We ran hybrid DFT (HSE06) on Rb$_2$TiCl$_2$I$_4$ (space group C2/m) and found that its calculated E$_g$^dir is 2.087 eV and its hole effective mass (harmonic mean over directions) is 1.305 m_0.

When In2Si2O7 (space group C2/m) (-1.6% uniaxial strain along [010]) is calculated with optB86b-vdW, the calculated E$_g$^dir is 2.890 eV.

When CaSc$_2$ZrO$_6$ (space group R3) (at 2.5 GPa) is calculated with HSE03, the calculated E$_g$^dir is 5.950 eV.

When GeAs$_2$Te$_4$ (space group R$\bar{3}$m) ((0001) in-plane biaxial strain of +2.4%, no out-of-plane cell relaxation) is calculated with hybrid DFT (HSE06), the calculated E$_g$^dir is 0.514 eV.